Task: estimate the vdW-DF-cx result for Pb2Sn3HgSe6 in Cm (remark: doubtful: it includes the strain energy of another functional's geometry).
Answer: enthalpy of formation -0.48 eV atom⁻¹

Task: estimate the RPA@r2SCAN result for RbNa2BN2 in I4/mmm.
Answer: enthalpy of formation -0.63 eV atom⁻¹

Q: What does RPA@r2SCAN give for CdIn2HfO6 in R3?
A: The enthalpy of formation is -2.28 eV atom⁻¹.

Task: estimate the PET-OMAD-S (machine-learned potential) result for Ta2Zr2CN in P3m1.
Answer: enthalpy of formation -0.92 eV atom⁻¹

Q: What does PET-OMat-S (machine-learned potential) give for ordered SrMg0.5Zn0.5 in P4/mmm?
A: The enthalpy of formation is -0.12 eV atom⁻¹.

Task: estimate the rev-vdW-DF2 result for PtSnTe3S in P3m1.
Answer: enthalpy of formation -0.28 eV atom⁻¹

Task: estimate the SCAN result for ordered InP0.75Sb0.25 in Pmm2 (remark: doubtful: it includes the strain energy of another functional's geometry).
Answer: enthalpy of formation -0.26 eV atom⁻¹

Task: estimate the PET-OMat-S (machine-learned potential) result for Ge2Si in P-62m.
Answer: enthalpy of formation 0.40 eV atom⁻¹

Task: estimate the r2SCAN result for Ti3Ge in Cmcm.
Answer: enthalpy of formation -0.47 eV atom⁻¹

Task: estimate the HSE06 result for Cu6SnWSe4S4 in Imm2.
Answer: enthalpy of formation -0.46 eV atom⁻¹

Q: What does r2SCAN give for Ir3Ga2Al in P4/mmm?
A: The enthalpy of formation is -0.63 eV atom⁻¹.

Task: estimate the r2SCAN result for LaSc2Ga2 in I4/mmm.
Answer: enthalpy of formation -0.59 eV atom⁻¹

Q: What does GAM give for AgAuSn4 in P4/mmm?
A: The enthalpy of formation is 0.06 eV atom⁻¹.

Task: estimate the r2SCAN+D4 result for CuGaSSe in I212121.
Answer: enthalpy of formation -0.66 eV atom⁻¹

Task: estimate the HSE06 result for NaCeSe2 in R-3m.
Answer: enthalpy of formation -2.13 eV atom⁻¹

Q: What does LDA give for BeCu2GeS4 in I-42m?
A: The enthalpy of formation is -0.62 eV atom⁻¹.

Task: estimate the RPA@r2SCAN result for Sr2CaAl in P4mm (remark: doubtful: it includes the strain energy of another functional's geometry).
Answer: enthalpy of formation -0.07 eV atom⁻¹

Task: estimate the HSE06 result for BaCu2Ga in R-3m.
Answer: enthalpy of formation -0.25 eV atom⁻¹

Task: estimate the AM05 result for Fe3RuPt8 in C2/m (remark: not the ground state; doubtful: it includes the strain energy of another functional's geometry).
Answer: enthalpy of formation -0.14 eV atom⁻¹

Q: What does r2SCAN give for Rb2InBiBr4Cl2 in P1?
A: The enthalpy of formation is -1.48 eV atom⁻¹.

Q: What does PET-OMat-S (machine-learned potential) give for Ir2RhPt in Pmm2?
A: The enthalpy of formation is 0.00 eV atom⁻¹.

Task: estimate the PBEsol result for RbLi2As in Fm-3m.
Answer: enthalpy of formation -0.39 eV atom⁻¹

Q: What does r2SCAN+rVV10 give for FeCo3Mn4 in Im-3m (remark: doubtful)?
A: The enthalpy of formation is -0.08 eV atom⁻¹.

Q: What does vdW-DF3-opt2 give for Ca2AuSb in Fm-3m?
A: The enthalpy of formation is -0.98 eV atom⁻¹.